Computed values

[DFT-r2SCAN] LiSbF6 [R-3]: mass per unit volume = 3.96 g/cc, energy relative to the most stable decomposition products = -151 meV per atom, cohesive energy (E_coh) = 3.92 eV/atom
[r²SCAN+rVV10] Zn3CaSrSe5 [P2_13]: mass per unit volume = 4.69 g/cc, cohesive energy (E_coh) = 3.50 eV/atom